First-principles data

| Formula | Case | Functional | Remark | Result |
|---|---|---|---|---|
| a-Ga-Zn-O (cation ratio Ga:Zn = 1:2) | O atom (bonded to 1 Ga and 3 Zn; 3.67 Å from the defect) at interstitial H (charge -1; as a hydroxyl; nearest metals Zn at 2.4 Å, Zn at 2.5 Å, Zn at 2.6 Å, Zn at 2.6 Å and Ga at 3.2 Å) | HSE06 on r²SCAN geometries | such values missed their lab check; a learned potential made the glass; metals trap two of the electrons, and in HSE06 such forms are almost never as stable as charge +1; includes a lasting rearrangement of the glass | oxygen-17 quadrupolar coupling C_Q 2.44 MHz |
| amorphous In-Ga-Zn oxide (In:Ga:Zn = 3:1:2) | O atom (bonded to 4 In; 2.23 Å from the defect) at interstitial H (charge -1; as a hydroxyl; nearest metals Ga at 2.3 Å, In at 2.6 Å, In at 2.8 Å, In at 2.8 Å and Ga at 3.0 Å) | r²SCAN | such values missed their lab check; a learned potential made the glass; it may ionize in a larger cell; metals trap two of the electrons, and in HSE06 such forms are almost never as stable as charge +1 | oxygen-17 quadrupolar coupling C_Q -2.44 MHz; electric field gradient asymmetry parameter 0.75 |
| a-InGaZnO (In:Ga:Zn = 3:2:1) | O atom (bonded to 3 In and 1 Zn at 2.03 to 2.27 Å), quenched, defect-free, sample ID 8 | LAK on r²SCAN geometries | such values missed their lab check; a learned potential made the glass | oxygen-17 quadrupolar coupling C_Q 2.43 MHz |
| amorphous In-Zn oxide (In:Zn = 2:1) | O atom (bonded to 2 In and 2 Zn; 2.90 Å from the defect) at interstitial H (charge +1; as a hydroxyl; nearest metals In at 2.6 Å, In at 2.6 Å, In at 2.6 Å, In at 2.7 Å and Zn at 2.8 Å) | r²SCAN | such values missed their lab check; a learned potential made the glass; includes a lasting rearrangement of the glass | oxygen-17 quadrupolar coupling C_Q -3.48 MHz; electric field gradient asymmetry parameter 0.19 |
| amorphous In-Ga-Zn oxide (In:Ga:Zn = 3:1:1) | O atom (bonded to 2 In and 1 Ga; 2.15 Å from the defect) at interstitial H (charge -1; as H on metal; nearest metals In at 1.8 Å, In at 1.9 Å, In at 3.1 Å, In at 3.3 Å and Ga at 3.4 Å) | r²SCAN | such values missed their lab check; a learned potential made the glass; usually not the lowest form at this charge | oxygen-17 quadrupolar coupling C_Q 4.30 MHz; electric field gradient asymmetry parameter 0.34 |
| a-InGaZnO (In:Ga:Zn = 5:1:6) | O atom (bonded to 2 In and 2 Zn; 2.85 Å from the defect) at interstitial H (charge -1; as H on metal; nearest metals In at 1.8 Å, Ga at 2.2 Å, Zn at 2.6 Å, Zn at 2.7 Å and Ga at 2.9 Å) | r²SCAN | such values missed their lab check; a learned potential made the glass; usually not the lowest form at this charge | oxygen-17 quadrupolar coupling C_Q -2.90 MHz; electric field gradient asymmetry parameter 0.29 |
| amorphous In-Ga-Zn oxide (In:Ga:Zn = 1:4:1) | O atom (bonded to 1 In and 3 Ga at 1.95 to 2.30 Å), defect-free, quenched sample 5 | r²SCAN with semicore states | such values missed their lab check; a learned potential made the glass | oxygen-17 quadrupolar coupling C_Q 2.14 MHz |
| amorphous In-Ga-Zn oxide (In:Ga:Zn = 1:3:2) | O atom (bonded to 1 In, 2 Ga and 1 Zn; 2.70 Å from the defect) at an O vacancy holding two H (charge 0; as two H on metals; the missing O was bonded to 1 Ga and 3 Zn; nearest metals Zn at 1.7 Å, Zn at 2.0 Å, Ga at 2.3 Å, Zn at 2.9 Å and Ga at 3.2 Å) | HSE06 on r²SCAN geometries | such values missed their lab check; a learned potential made the glass | oxygen-17 quadrupolar coupling C_Q 2.76 MHz |
| amorphous InGaZnO4 of low density (5.53 g/cm³) | O atom (bonded to 2 In, 1 Ga and 1 Zn; 2.95 Å from the defect) at an O vacancy with one H 2.7 Å away (charge -1; as H on metal; the missing O was bonded to 1 Ga and 2 Zn; the metals nearest to the vacant site are Ga at 1.4 Å, Zn at 1.8 Å, Ga at 2.9 Å, Zn at 3.4 Å and Ga at 3.7 Å) | HSE06 on r²SCAN geometries | such values missed their lab check; a learned potential made the glass; metals trap two of the electrons, and in HSE06 such forms are almost never as stable as charge +1; the sign means little, as η is near 1 | oxygen-17 quadrupolar coupling C_Q 3.73 MHz |
| a-In-Zn-O (cation ratio In:Zn = 1:3) | O atom (bonded to 3 Zn at 1.88 to 1.96 Å), quenched, defect-free, sample ID 5 | LAK on r²SCAN geometries | such values missed their lab check; a learned potential made the glass | oxygen-17 quadrupolar coupling C_Q 3.25 MHz |
| a-In-Ga-O (cation ratio In:Ga = 1:5) | O atom (bonded to 1 In and 2 Ga; 3.73 Å from the defect) at interstitial H (charge +1; as a hydroxyl; nearest metals Ga at 2.4 Å, Ga at 2.6 Å, Ga at 2.9 Å, Ga at 2.9 Å and In at 3.1 Å) | r²SCAN | such values missed their lab check; a learned potential made the glass; includes a lasting rearrangement of the glass | oxygen-17 quadrupolar coupling C_Q -4.29 MHz; electric field gradient asymmetry parameter 0.59 |
| a-InGaZnO (In:Ga:Zn = 2:3:1) | O atom (bonded to 2 Ga and 2 Zn at 1.90 to 2.15 Å), quenched, defect-free, sample ID 8 | r²SCAN with semicore states | such values missed their lab check; a learned potential made the glass; the sign means little, as η is near 1 | oxygen-17 quadrupolar coupling C_Q -2.51 MHz |
| a-Ga-Zn-O (cation ratio Ga:Zn = 2:1) | O atom (bonded to 1 Ga and 2 Zn at 1.81 to 1.95 Å), quenched, defect-free, sample ID 7 | r²SCAN with semicore states | such values missed their lab check; a learned potential made the glass; the sign means little, as η is near 1 | oxygen-17 quadrupolar coupling C_Q -3.91 MHz |
| amorphous In-Zn oxide (In:Zn = 1:5) | O atom (bonded to 4 Zn; 2.93 Å from the defect) at interstitial H (charge -1; as a hydroxyl; nearest metals Zn at 2.3 Å, Zn at 2.3 Å, Zn at 2.6 Å, In at 2.6 Å and In at 2.6 Å) | LAK on r²SCAN geometries | such values missed their lab check; a learned potential made the glass; metals trap two of the electrons, and in HSE06 such forms are almost never as stable as charge +1; the sign means little, as η is near 1 | oxygen-17 quadrupolar coupling C_Q -1.89 MHz |
| a-In-Ga-O (cation ratio In:Ga = 1:1) | O atom (bonded to 1 In and 2 Ga; 3.45 Å from the defect) at an O vacancy holding one H (charge -1; as H on metal; the missing O was bonded to 3 In and 1 Ga; nearest metals Ga at 1.7 Å, In at 2.0 Å, In at 2.4 Å, In at 2.7 Å and In at 2.9 Å) | LAK on r²SCAN geometries | such values missed their lab check; a learned potential made the glass; the structure isn't a minimum in HSE06; it may ionize in a larger cell; metals trap two of the electrons, and in HSE06 such forms are almost never as stable as charge +1; the sign means little, as η is near 1 | oxygen-17 quadrupolar coupling C_Q -4.44 MHz |
| a-InGaZnO (In:Ga:Zn = 2:1:1) | O atom (bonded to 3 In and 1 Zn; 3.54 Å from the defect) at an O vacancy (charge 0; the missing O was bonded to 2 In, 1 Ga and 1 Zn; nearest metals Ga at 2.2 Å, Zn at 2.2 Å, In at 2.3 Å, In at 2.6 Å and In at 3.0 Å) | HSE06 on r²SCAN geometries | such values missed their lab check; a learned potential made the glass; includes a lasting rearrangement of the glass | oxygen-17 quadrupolar coupling C_Q 2.01 MHz |
| amorphous Ga-Zn oxide (Ga:Zn = 5:1) | O atom (bonded to 2 Ga and 1 Zn; 3.72 Å from the defect) at an O vacancy (charge +2; the missing O was bonded to 3 Ga; nearest metals Ga at 1.8 Å, Ga at 2.4 Å, Ga at 2.6 Å, Ga at 2.9 Å and Ga at 3.3 Å) | r²SCAN | such values missed their lab check; a learned potential made the glass; includes a lasting rearrangement of the glass | oxygen-17 quadrupolar coupling C_Q 5.24 MHz; electric field gradient asymmetry parameter 0.61 |
| a-In-Zn-O (cation ratio In:Zn = 1:2) | O atom (bonded to 1 In and 3 Zn at 1.91 to 2.35 Å), quenched, defect-free, sample ID 4 | r²SCAN with semicore states | such values missed their lab check; a learned potential made the glass | oxygen-17 quadrupolar coupling C_Q 4.85 MHz |
| amorphous In-Ga-Zn oxide (In:Ga:Zn = 1:3:6) | O atom (bonded to 1 In and 3 Zn at 1.90 to 2.21 Å), defect-free, quenched sample 8 | r²SCAN with semicore states | such values missed their lab check; a learned potential made the glass | oxygen-17 quadrupolar coupling C_Q -2.66 MHz |
| amorphous Ga2O3 | O atom (bonded to 3 Ga; 2.70 Å from the defect) at an O vacancy holding one H (charge +1; as H on metal; the missing O was bonded to 3 Ga; nearest metals Ga at 1.9 Å, Ga at 2.0 Å, Ga at 2.4 Å, Ga at 2.8 Å and Ga at 3.6 Å) | r²SCAN | such values missed their lab check; a learned potential made the glass | oxygen-17 quadrupolar coupling C_Q 5.98 MHz; electric field gradient asymmetry parameter 0.26 |
| a-In-Ga-O (cation ratio In:Ga = 1:2) | O atom (bonded to 3 Ga; 2.95 Å from the defect) at an O vacancy (charge 0; the missing O was bonded to 1 In and 3 Ga; nearest metals Ga at 1.6 Å, Ga at 1.7 Å, Ga at 2.3 Å, In at 2.7 Å and Ga at 3.2 Å) | LAK on r²SCAN geometries | such values missed their lab check; a learned potential made the glass | oxygen-17 quadrupolar coupling C_Q 5.24 MHz |
| a-Ga-Zn-O (cation ratio Ga:Zn = 1:1) | O atom (bonded to 3 Ga; 3.21 Å from the defect) at interstitial H (charge +1; as a hydroxyl; nearest metals Zn at 2.5 Å, Ga at 2.5 Å, Ga at 2.5 Å, Ga at 2.6 Å and Zn at 2.8 Å) | HSE06 on r²SCAN geometries | such values missed their lab check; a learned potential made the glass; includes a lasting rearrangement of the glass | oxygen-17 quadrupolar coupling C_Q 6.04 MHz |
| amorphous Ga-Zn oxide (Ga:Zn = 1:5) | O atom (of a hydroxyl; neighbours Ga at 1.90 Å (which has 4 O), Zn at 2.19 Å (4 O), Zn at 2.41 Å (4 O); H at 0.991 Å; 0.99 Å from the defect) at interstitial H (charge +1; as a hydroxyl; nearest metals Zn at 2.4 Å, Ga at 2.5 Å, Zn at 2.6 Å, Zn at 2.6 Å and Zn at 2.8 Å) | LAK on r²SCAN geometries | such values missed their lab check; a learned potential made the glass; includes a lasting rearrangement of the glass | oxygen-17 quadrupolar coupling C_Q -4.87 MHz; electric field gradient asymmetry parameter 0.48 |
| amorphous In-Ga-Zn oxide (In:Ga:Zn = 1:2:1) | O atom (neighbours Ga at 1.79 Å (which has 3 O), Ga at 1.87 Å (4 O), Zn at 2.01 Å (4 O); 3.62 Å from the defect) at an O vacancy (charge +2; the missing O was bonded to 1 In, 1 Ga and 1 Zn; nearest metals In at 2.1 Å, Zn at 2.3 Å, Ga at 2.6 Å, Ga at 3.7 Å and Ga at 3.9 Å) | r²SCAN | such values missed their lab check; a learned potential made the glass | oxygen-17 quadrupolar coupling C_Q 5.58 MHz; electric field gradient asymmetry parameter 0.77 |
| amorphous In-Ga-Zn oxide (In:Ga:Zn = 1:1:4) | O atom (bonded to 1 Ga and 2 Zn; 2.37 Å from the defect) at interstitial H (charge +1; as a hydroxyl; nearest metals Zn at 2.3 Å, Ga at 2.4 Å, Zn at 2.5 Å, Ga at 2.6 Å and Zn at 3.1 Å) | LAK on r²SCAN geometries | such values missed their lab check; a learned potential made the glass; includes a lasting rearrangement of the glass; the sign means little, as η is near 1 | oxygen-17 quadrupolar coupling C_Q -3.95 MHz |
| a-InGaZnO (In:Ga:Zn = 2:1:3) | O atom (bonded to 1 In and 2 Ga at 1.80 to 2.09 Å), quenched, defect-free, sample ID 6 | r²SCAN with semicore states | such values missed their lab check; a learned potential made the glass | oxygen-17 quadrupolar coupling C_Q 4.99 MHz |
| a-In-Ga-O (cation ratio In:Ga = 3:1) | O atom (bonded to 4 In; 3.55 Å from the defect) (the higher in coupling of 2 such) at interstitial H (charge +1; as a hydroxyl; nearest metals In at 2.4 Å, In at 2.4 Å, In at 2.8 Å, In at 2.9 Å and In at 2.9 Å) | r²SCAN | such values missed their lab check; a learned potential made the glass | oxygen-17 quadrupolar coupling C_Q -1.43 MHz; electric field gradient asymmetry parameter 0.24 |
| a-In-Zn-O (cation ratio In:Zn = 1:1) | O atom (bonded to 1 In and 3 Zn; 3.42 Å from the defect) at interstitial H (charge +1; as a hydroxyl; nearest metals In at 2.4 Å, Zn at 2.4 Å, In at 2.7 Å, Zn at 2.7 Å and In at 2.7 Å) | r²SCAN | such values missed their lab check; a learned potential made the glass; the sign means little, as η is near 1 | oxygen-17 quadrupolar coupling C_Q 2.51 MHz; electric field gradient asymmetry parameter 0.99 |
| a-InGaZnO (In:Ga:Zn = 2:1:2) | O atom (of a hydroxyl; neighbours Ga at 2.00 Å (which has 5 O), In at 2.13 Å (5 O), In at 2.47 Å (5 O); H at 1.000 Å; 1.0 Å from the defect) at interstitial H (charge +1; as a hydroxyl; nearest metals Zn at 2.5 Å, Ga at 2.5 Å, Zn at 2.5 Å, In at 2.7 Å and In at 2.7 Å) | LAK on r²SCAN geometries | such values missed their lab check; a learned potential made the glass; includes a lasting rearrangement of the glass; the sign means little, as η is near 1 | oxygen-17 quadrupolar coupling C_Q -5.11 MHz; electric field gradient asymmetry parameter 0.82 |
| amorphous In-Zn oxide (In:Zn = 5:1) | O atom (bonded to 4 In at 2.07 to 2.46 Å), defect-free, quenched sample 7 | LAK on r²SCAN geometries | such values missed their lab check; a learned potential made the glass | oxygen-17 quadrupolar coupling C_Q 3.10 MHz |
| amorphous In-Ga oxide (In:Ga = 2:1) | O atom (bonded to 2 In and 1 Ga; 3.96 Å from the defect) at two interstitial H from a split H2 (charge 0; as one H on metal and a hydroxyl; the metals nearest to either H are In at 1.8 Å, Ga at 2.6 Å, In at 2.7 Å, In at 2.7 Å and In at 2.8 Å) | HSE06 on r²SCAN geometries | such values missed their lab check; a learned potential made the glass | oxygen-17 quadrupolar coupling C_Q 6.35 MHz |